Simulation summary

PBEsol gives alpha-NbO2 (space group I4_1/a) (+3.6% shear strain between [001] and [110]) a strain energy of 3.971 meV per atom and a shearing stress of 3.044 GPa. PET-MAD-S 1.6 (machine-learned potential) gives Al3B4N7 (space group R3m) (+1% uniaxial strain along [11-20], other dimensions held) a strain energy of 1.230 meV per atom and a uniaxial normal stress (compression negative) of 4.878 GPa. r2SCAN gives Fe3Ir (space group P63/mmc) (-1.5% biaxial strain in the (0001) plane) (remark: doubtful) a strain energy of 11.95 meV per atom. MEAM (force field) gives Mo3Pt5 (space group Pmm2) (+3.6% uniaxial strain along [100], other dimensions held) a strain energy of 16.26 meV per atom and a uniaxial normal stress (compression negative) of 8.923 GPa.